DFT results

compound  symmetry  case  method  remark  result
ZrIrP  No. 62  point defect S(P), 1/8 substitution  r2SCAN meta-GGA  -  D(E) averaged from about 0.4 eV below to about 0.4 eV above EF 0.282 states/eV per atom
Pd5Au2Cu  Pbam  neutral Pd vacancy (site 1 of 3), 32-atom cell  r²SCAN+SOC  -  D(E) averaged from about 0.4 eV below to about 0.4 eV above EF 1.028 states/eV per atom
MgRh5Zn4  No. 123  point defect Al(Zn) (site 2 of 2), 1/16 substitution  r2SCAN meta-GGA  doubtful: the average over energy may be far from the value at the Fermi level itself, and can even change the other way  D(E) averaged from about 0.4 eV below to about 0.4 eV above EF 0.659 states/eV per atom
Hf2BTe  No. 166  neutral point defect Vac(B), calculated in a cell of 28 atoms  MS-PBEl  -  D(E) averaged from about 0.4 eV below to about 0.4 eV above EF 0.414 states/eV per atom
TiNb2Mo4Al  R-3m  neutral Al-on-Mo antisite (14-fold site), 32-atom cell  DFT (PBEsol)  -  D(E) averaged from about 0.4 eV below to about 0.4 eV above EF 0.964 states/eV per atom
CaPtPb2O6  Cmmm  neutral Pb vacancy, 30-atom cell  DFT (PBEsol)  -  D(E) averaged from about 0.4 eV below to about 0.4 eV above EF 0.545 states/eV per atom
Ca2CuGe2  No. 12  point defect Ta(Ca) (11-fold site), 1/12 substitution  HSE06 hybrid DFT  -  D(E) averaged from about 0.4 eV below to about 0.4 eV above EF 0.229 states/eV per atom
Mg2RhGa  No. 194  -  HSE12  -  D(E) averaged from about 0.4 eV below to about 0.4 eV above EF 0.428 states/eV per atom
CrIn2Se4  Imma  neutral Cr-on-In antisite (6-fold site), 28-atom cell  HLE17  -  D(E) averaged from about 0.4 eV below to about 0.4 eV above EF 0.274 states/eV per atom; spin polarization ratio near the Fermi energy 85.84 %; net spin magnetization integrated over the cell 18.88 Bohr magnetons; maximum spin magnetic moment on a single atom 3.888 Bohr magnetons
Mg3Y3CuZnGa  No. 143  -  HSE06 hybrid DFT  -  D(E) averaged from about 0.4 eV below to about 0.4 eV above EF 0.574 states/eV per atom
In2Al2N3As  Pm  neutral Al vacancy (site 3 of 4), 32-atom cell  BLYP  doubtful  D(E) averaged from about 0.4 eV below to about 0.4 eV above EF 0.194 states/eV per atom
fcc Ag  -  point defect Ge(Ag), 1/27 substitution  r2SCAN meta-GGA  doubtful  D(E) averaged from about 0.4 eV below to about 0.4 eV above EF 0.263 states/eV per atom